DFT results

## hexagonal In2Pt3 (P63/mmc, hexagonal)
PBE results
average volume per atom: 19.4 A^3/atom

## orthorhombic CdYCsTe3 (Cmcm, orthorhombic)
r²SCAN+rVV10 results
average volume per atom: 37.0 A^3/atom

## tetragonal Ru4Sc5Ba (P4/nmm, tetragonal)
r2SCAN results
calculated density: 5.43 g/cc
E_coh: 5.20 eV/atom
DOS at the Fermi level: 0.76 per eV per atom

## tetragonal Os2LuSi2 (I4/mmm, tetragonal)
r²SCAN+rVV10 results
average volume per atom: 16.1 A^3/atom

## Ra2FeNbO6 (P63mc)
r2SCAN results
heat of formation: -2.73 eV/atom

## orthorhombic Re2YBC (Cmcm, orthorhombic)
r2SCAN results
calculated density: 11.72 g/cc
E_coh: 6.99 eV/atom
DOS at the Fermi level: 0.376 per eV per atom

## Zn2P2SeS5 (P-1)
HSE06+D3 results
calculated electronic band gap: 3.07 eV

## orthorhombic BaAlO4B (Cccm, orthorhombic)
r2SCAN results
average volume per atom: 15.8 A^3/atom

## tetragonal Mg4BaSi3 (P4/mmm, tetragonal)
r2SCAN results
magnetization M: 0.00 μB/atom

## orthorhombic Lu2Te3 (Fddd, orthorhombic)
HSE06 results
calculated smallest direct gap: 1.11 eV

## In2O3: In2O3 with 1 Ga, 1 O and 1 H added, and 1 In removed, in charge state +1, structure 4b1d72
Our DFT code (PBEsol) results
E − E_start: -0.54 eV

## tetragonal NiNd2Sb2 (P-4m2, tetragonal)
r2SCAN results
remark: 4f levels left out
calculated electronic band gap: 0.00 eV

## monoclinic SbO5P (C2/c, monoclinic)
LDA, with faces that PET-OMat relaxed and DFT didn't results
E_f of a 5 nm particle (ML-relaxed slabs, no DFT relaxation): -1.992 eV/atom

## trigonal PtPdSb2 (P-3m1, trigonal)
r2SCAN results
magnetization M: 0.00 μB/atom

## orthorhombic Cd2GeO4 (Cmcm, orthorhombic)
r2SCAN results
heat of formation: -1.54 eV/atom

## orthorhombic Pd2Mg(210) surface (Pnma, orthorhombic)
RPBE results
RPBE energy of CH4 fragments coadsorbed on neighboring sites: 0.91 eV

## trigonal TbNa3ICl5 (P3c1, trigonal)
r²SCAN+rVV10 results
remark: 4f levels left out
calculated electronic band gap: 4.38 eV

## Ni4SnGe3 (P21/m)
r2SCAN results
calculated density: 8.30 g/cc
E_hull (compound itself excluded from the hull): 25 meV per atom
E_coh: 4.41 eV/atom
DOS at the Fermi level: 0.37 per eV per atom

## trigonal PtPd2RhRe (P-3m1, trigonal)
r2SCAN results
calculated density: 15.73 g/cc
E_hull (compound itself excluded from the hull): 43 meV per atom
E_coh: 5.45 eV/atom
DOS at the Fermi level: 1.25 per eV per atom

## hexagonal Ni2Lu2I (P-6m2, hexagonal)
a learned potential, which relaxed it where DFT didn't results
equilibrium volume predicted by a machine-learned interatomic potential: 22.05 A^3/atom
E_form (relaxed and evaluated with an ML potential): -0.688 eV/atom
distance to the convex hull for the structure optimised solely with a machine-learnt potential: 100 meV per atom

## tetragonal LiCsCl2 (P4/nmm, tetragonal)
r²SCAN+rVV10 results
calculated electronic band gap: 5.92 eV

## [Mg(pz)2(TiF6)] (pz = pyrazine)
r²SCAN-D4 results
CO2 binding energy (BE): 52.9 kJ mol⁻¹
C2H2 binding energy (BE): 53.5 kJ mol⁻¹
Xe binding energy: 31.0 kJ mol⁻¹

## Ba4Al2Hf2O11 (P63/mmc)
r2SCAN results
average volume per atom: 14.5 A^3/atom

## F–Si–NH–Si(O)(O)–F surface dimer strained by −1%
VASP (PBE, half hole) results
ΔBE(O 1s): -0.54 eV
Si 2p core-level shift of the left atom: 1.82 eV